When Ti3PtS4Te4 in No. 10 is calculated with rev-vdW-DF2, the formation enthalpy is -0.80 eV atom⁻¹.